HSE06-D3(BJ)//r2SCAN+rVV10 predicts that Mo(CO)6 adsorbed on a full inhibitor layer of butylamine (bound by BuNH2 + OH* → C4H10N* + H2O; 3.6 per nm²) on amorphous Al₂O₃ with 7.2 OH/nm² (A = 1.11 nm² per cell) (remark: not checked against measurements; one patch of a glass that a learned potential made; the slab has a lower form) has a molecular adsorption energy (negative if bound) of -0.49 eV.
rev-vdW-DF2 predicts that the band of the antisymmetric Si-H stretch of SiH3 bonded to Sn (one mode per cell) at the reacting site after the step SiH4(g) → SiH3* + H* (at the two atoms of one dimer (bare Si and bare Sn)) on clean Si(001)-2×1 (2.4 nm² cell) (remark: not checked against measurements; the product may have lower forms) has a per-cell infrared absorption intensity for light polarized normal to the surface of 0.1 km/mol.
r2SCAN+rVV10 predicts that the band of the O-H stretch of hydrogen-bonded OH bonded to two Ga (the highest in wavenumber of 4 such; 2 modes per cell) on hydroxylated β-Ga₂O₃(010) bearing 5.8 terminal OH and 5.8 μ-OH per nm² (in-plane cell area of 1.4 nm²) (remark: noisy force constants) has a bond-parallel Cartesian force constant k∥ between the two bonded atoms of 42.6 eV/Å².
transition-state theory on rev-vdW-DF2//r2SCAN+rVV10 gives the reaction NH2* + Hhfac → hfac* + NH3 (Hhfac = hexafluoroacetylacetone (enol)) on amorphous Si₃N₄ with surface densities of 4.3 NH₂ and 4.3 NH per nm² (1.16 nm² surface unit cell, gas-phase pressure of 10 Pa) (remark: this method missed its lab check on sticking probabilities; a lower path may exist; its edge-sharing tetrahedra may be unusually reactive; one patch of a glass that a learned potential made; the slab has a lower form) a log10 of net reaction events per site per second at 150 °C, disregarding competing reactions of -2.8, a log10 of net reaction events per site per second at 250 °C, disregarding competing reactions of -2.5, a log10 of net reaction events per site per second at 350 °C, disregarding competing reactions of -2.3 and a log10 of net reaction events per site per second at 450 °C, disregarding competing reactions of -2.2.
harmonic transition-state theory on RPBE//rev-vdW-DF2 gives the reaction cyclo[CCHCHCH(O)CHCH]* + O* → cyclo[CCCHCH(O)CHCH]* + OH* on Mo(110) a log10 of the forward rate constant in s⁻¹ at 200 °C, per site at unit coverages of -1.6, a log10 of the forward rate constant in s⁻¹ at 300 °C, per site at unit coverages of 1.0, a log10 of the forward rate constant in s⁻¹ at 400 °C, per site at unit coverages of 2.8 and a log10 kb (s⁻¹ per site, unit coverages) at 300 °C of 5.8.
HSE06 predicts that phosphorus at the selenium position (P_Se) in GeAsSe (space group Pnna) (remark: not checked against measurements) has a transition level ε(+/0) measured from the VBM of 0.83 eV, a transition level ε(+/0) measured down from the CBM of 1.47 eV, a transition level ε(0/-) measured from the VBM of 1.14 eV and a transition level ε(0/-) measured down from the CBM of 1.17 eV.
r2SCAN+rVV10 gives coherently strained Rh on Pt(111) (2 ML) (remark: the slab's magnetism may be an artefact) a work function (WF) of 5.02 eV, a nearest-neighbour distance between first-layer atoms and substrate Pt atoms of 2.73 Å, a QTAIM (Bader) charge per atom of the first layer of 0.15 e, a layer-resolved Hirshfeld spin moment per atom of the top layer, absolute value of 0.90 μB and a surface d-band center vs. EF, top layer of -1.77 eV.
optB88-vdW//rev-vdW-DF2 predicts that the reaction Al(CH2CHCH2)(CH3)* → Al(CH2CHCH2)* + CH3* on Al/Co-terminated CoAl(110) (remark: this method puts whole depositions too far uphill) has a reaction energy at infinite separation of the adsorbed species of 0.28 eV.
HSE06 (partly with r2SCAN force constants) + T-matrix and Boltzmann transport gives P on In's site in zinc-blende InAs (space group F-43m) (charge +2, no free-carrier scattering) (remark: the same calculation in r2SCAN missed its lab check on dopants that give free carriers; the defect's scattering is probably a little low) a critical defect concentration for a 10% drop in κL at 300 K of 1.6e+19 per cm³ and a critical defect concentration for a 50% drop in κL at 300 K of 2.8e+20 per cm³.
RPBE//rev-vdW-DF2 predicts that the reaction Zn(C2H5)(acac)* → Zn(acac)* + C2H5* on Rh(111) (acac: acetylacetonate) has an apparent activation barrier, referenced to the gas-phase reactant of 0.18 eV.
B2GP-PLYP-D3(BJ)//ωB97X-D3(BJ) predicts that the gas-phase dissociative electron attachment e⁻ + SiEt4 → SiEt3⁻ + C2H5 (remark: not checked against measurements) has a thermochemical threshold Eth(0 K) of 2.78 eV.
r2SCAN-D4//ωB97X-D3(BJ) gives the gas-phase ion-pair formation e⁻ + TiF4(OH2) → TiF3(OH2)⁺ + F⁻ + e⁻ (remark: not checked against measurements) a thermochemical threshold Eth(0 K) of 9.70 eV.
r2SCAN gives S substituting for Ti at the metastable form of the coincidence interface of C54 TiSi2(001) with N-terminated wurtzite AlN(000-1) (substituting for Ti 1.6 Å from the interface plane, one solute atom per 0.79 nm², matched at 4:9 surface cells, rotated by 0.1°, AlN strained by 2.5% and 1.9%, with a the shortest axis and c the longest) (remark: not checked against measurements; an idealized interface, with no sites tried inside the AlN; the clean interface may be only metastable) an E_seg relative to a substitutional site in bulk TiSi₂ (negative if bound) of -3.42 eV.
PBE0-D3(BJ) gives gaseous PCl2(OH) a d_P-Cl (central atom-ligand bond) of 2.069 Å, a d_P-O (central atom-ligand bond) of 1.604 Å, a q_IAO of the central P of 0.94 e and a QTAIM charge on the central P of 1.90 e.
r2SCAN+rVV10 on r2SCAN geometries gives mode I cleavage on (110) in Ru (space group Fm3̄m) (fracture between adjacent planes of atoms initially 1.34 Å apart) (remark: not checked against measurements) a relaxed W_sep (1×1 cell, total for the two surfaces) of 6.82 J/m^2, an unrelaxed cleavage energy (total for both faces) of 7.38 J/m^2 and a maximum traction under rigid separation (estimated at the r2SCAN peak-traction opening) of 41.0 GPa.
r2SCAN + defect scattering theory gives lanthanum on a lattice site (La_W) in W (space group Im3̄m) (remark: spin-orbit coupling would change it) a specific residual resistivity (dilute limit) of 7.66 μΩ cm per at.%.